- ordered Ba0.2Ca0.8Te0.4Se0.6 (Cm): DFT (LDA) (remark: doubtful: it includes the strain energy of another functional's geometry) heat of formation -1.87 eV/atom
- WRu6Al5 (010) surface (Cmmm), slab thickness = 6.3 Å: WC density of electronic states g(E) within roughly 0.2 eV on either side of the Fermi level 0.736 states/eV per atom
- ScIrGa2 (Cmcm): DFT-r2SCAN density of electronic states g(E) within roughly 0.2 eV on either side of the Fermi level 0.562 states/eV per atom
- Ba2PbF6 (100) surface (Immm), slab thickness = 8.6 Å: DFT-PBEsol ionization potential 5.92 eV
- ScSeS (P-1), (100) surface, 3.7 Å film: HSE12 ionization potential 5.89 eV
- YBiS (P4/nmm): DFT-r2SCAN a-axis lattice constant 4.200 angstrom, length of lattice vector c 8.704 angstrom, ρ_calc 7.138 g/cm^3, mean distance to the closest neighbouring atom 2.791 angstrom, average distance from Bi to its 4 nearest neighbors 2.970 angstrom
- Ru3CuAl6 (Amm2), (010) surface, 6.5 Å film: DFT-r2SCAN work function 4.67 eV
- RuCuAl4 (P4/mmm): PET-OMAD-S (machine-learned potential) C44 41.92 GPa, Voigt-Reuss-Hill Poisson ratio ν_VRH 0.334, longitudinal wave velocity of the polycrystalline aggregate 5.774 km/s, S-wave velocity of the polycrystalline material 2.880 km/s, Debye temperature from elastic constants 380.6 K
- W2ReS6 (Cm), sheet, 2 layers: r2SCAN+D3(BJ) work function 4.03 eV
- Ta4CN (C2/m): DFT-HSE06 calculated VBM–CBM gap 0.00 eV
- CuAl2Se3I (010) surface (Cm), slab thickness = 9.7 Å: DFT-r2SCAN CBM depth below vacuum 4.05 eV
- ordered AlP0.8Sb0.2 (010) surface (Cm), slab thickness = 7.9 Å: DFT-r2SCAN CBM depth below vacuum 4.21 eV
- MgCuSb (Pnma), Bi substituting for Sb, 1 in 16: SCAN+rVV10 density of electronic states g(E) within roughly 0.4 eV on either side of the Fermi level 0.138 states/eV per atom
- Ti2Al (10-10) surface (P63/mmc), slab thickness = 7.8 Å: DFT-r2SCAN E_surf 2.41 J m-2
- Na2LiPSe4 (I-4), (100) surface, 14.2 Å film: AM05 calculated VBM–CBM gap 1.80 eV
- URh2Ge2 (100) surface (P4/nmm), slab thickness = 4.1 Å: mBEEF (remark: not the ground state) density of electronic states g(E) within roughly 0.2 eV on either side of the Fermi level 0.784 states/eV per atom, spin polarization near E_F 46.50 %, largest on-site spin moment 2.154 μ_B
- AlSeI (C2/m): HSE06+D3(BJ) calculated largest spacing between adjacent energy levels near the Fermi level 2.735 eV, calculated E_gap (HOMO-LUMO) 2.735 eV
- Ge2Si5C5Sn2 (R3m), neutral Ge vacancy (site 1 of 2), 42-atom cell: DFT-r2SCAN density of electronic states g(E) within roughly 0.4 eV on either side of the Fermi level 0.120 states/eV per atom
- ZrCoGe (010) surface (Pnma), slab thickness = 7.8 Å: DFT-HSE06 (remark: doubtful: it includes the strain energy of another functional's geometry) E_surf 2.36 J m-2
- NbV2C (Cmcm), (010) surface, 4.4 Å film: DFT-PBEsol E_surf 3.04 J m-2
- MoMnIrSi (F-43m), (110) surface, 8.4 Å film: DFT-r2SCAN (remark: doubtful) calculated VBM–CBM gap 0.00 eV
- LaVN2 (P3121): DFT-PBEsol C33 258.6 GPa, C44 62.50 GPa, Voigt-Reuss-Hill Poisson ratio ν_VRH 0.322, longitudinal wave velocity of the polycrystalline aggregate 6.046 km/s, S-wave velocity of the polycrystalline material 3.097 km/s, Debye temperature from elastic constants 423.4 K
- copper metasilicate (Pmma), point defect Ge_O (2-fold site), substituted fraction x = 1/24: DFT-PBEsol (remark: not the ground state; doubtful: it includes the strain energy of another functional's geometry) substitution energy E_sub 6.44 eV
- RhPt3Pd3 (R-3), (0001) surface, 9.0 Å film: DFT-HSE06 work function 5.42 eV